Simulation summary

According to rVV10, orthorhombic gold(II) fluoride (AuF2) in Cmce, #64 has a DOS within ~0.2 eV of E_F of 0.532 states/eV per atom.
At the r²SCAN+D3(BJ) level, neutral Vac_I in orthorhombic ClI2Ti in Cmcm, #63 (32-atom cell) shows a largest local magnetic moment (spin contribution) of 1.059 μ_B.
According to HSE06@PBE, a 2D form of CdCl2-type cadmium(II) bromide (2 layers) has an electron affinity of 3.80 eV.
According to MN12-SX, Pt2CuAl in P4/mmm has a DOS within ~0.4 eV of E_F of 0.169 states/eV per atom.
According to r2SCAN, trigonal Al2C2CrV3 in P3m1, #156 has a DOS within ~0.2 eV of E_F of 0.572 states/eV per atom.
According to r²SCAN+rVV10, neutral Sn_Se (site 3 of 8) in triclinic PtSe8Sn2Ti in P1, #1 (24-atom cell, from the pure elements) has a ΔE_f of 1.17 eV.
According to PBEsol+DMFT, tetragonal Fe7Mn in I4/mmm, #139 has a largest persistent d-electron local moment in the paramagnet of 1.859 μ_B and a max. instantaneous d moment of 2.639 μ_B.
At the HSE06 level, a thin (0001)-oriented layer of MnNi9Pt2 (about 12 Å thick ({111} on the underlying cubic axes), with Pd for the outermost Ni) (remark: doubtful) shows a DOS within ~0.2 eV of E_F of 0.253 states/eV per atom.
At the r2SCAN level, a (001)-oriented triclinic MoV3W3 surface in P-1, #2 (12.1 Å film) shows an electron work function of 4.11 eV.
At the HSE06 level, hexagonal As7Ni12Yb2 in P-6, #174 shows a DOS within ~0.4 eV of E_F of 0.409 states/eV per atom.
At the LDA level, rhombohedral AuBi2Cs3Rb2 in R-3m, #166 shows a hole conductivity effective mass (directional harmonic mean) of 0.760 m0, a Hill-averaged shear modulus G_H of 7.24 GPa, an aggregate Young's modulus Y (VRH) of 19.40 GPa, a stiffness matrix element C11 of 37.53 GPa, a stiffness matrix element C12 of 16.51 GPa and a stiffness matrix element C13 of 8.08 GPa.
At the HLE17 level, a (100)-oriented tetragonal AlHfIr2Sr surface in I-4m2, #119 (17.0 Å film) shows an electron work function of 3.96 eV.
According to r²SCAN+rVV10, a (110)-oriented tetragonal Ag3Cu7 surface in P4/mmm, #123 (4.0 Å film) has an E_surf of 1.61 J/m2.
According to HSE06, a neutral Ga vacancy in Ti5GaSb2 in I4/mcm (32-atom cell) has a DOS within ~0.4 eV of E_F of 0.620 states/eV per atom.
At the r²SCAN+D3(BJ)-ATM level, neutral H_i in monoclinic Ge4Pd2Sc3 in C2/m, #12 (27-atom cell) shows a DOS within ~0.4 eV of E_F of 0.332 states/eV per atom.
According to r2SCAN, rock-salt silver(I) bromide in Fm-3m, #225 has a cell length a of 5.783 Å, a volumetric mass density of 6.448 g cm⁻³, an avg. NN distance r_NN of 2.892 Å and a minimum interatomic distance of 2.892 Å. In experiments on it, a = 5.775 Å and the density is 6.473 g/cm³ (bromyrite, 298 K).
At the EAM (force field) level, rhombohedral Ag3Pt2 in R-3m, #166 (remark: without LO-TO splitting) shows an ω_max(Γ) of 179 cm^-1.
At the r2SCAN level, monoclinic As5Ga4In2P in Cm, #8 shows a cell length a of 13.54 Å, a b lattice parameter of 4.080 Å and a lattice parameter c of 11.60 Å.
At the r²SCAN+rVV10 level, tetragonal CoHf5Ru4 in P4/mmm, #123 shows a DOS within ~0.2 eV of E_F of 0.365 states/eV per atom.
At the BEEF-vdW level, orthorhombic GaIS in Pmn21, #31 shows an atomic volume of 32.9 Å^3/atom.
At the GAM level, As_S (next to 2 Mo and 1 W) in orthorhombic MoS8TiW2 in Pmm2, #25 (1 in 32) (remark: doubtful: it includes the strain energy of another functional's geometry) shows a substitutional energy of 1.68 eV.
According to PBEsol, Nb_Hf in hexagonal Ge2HfRh3 in P63/mmc, #194 (1 in 6) has a DOS within ~0.4 eV of E_F of 0.365 states/eV per atom.
At the SevenNet-l3i5 (machine-learned potential) level, MnFe4 in R-3m shows an atomic volume of 11.4 Å^3/atom.
According to r²SCAN+SOC, a 2D form of monoclinic HfSe6TiV in Cm, #8 (1 layer) has a computed VBM–CBM gap of 0.00 eV.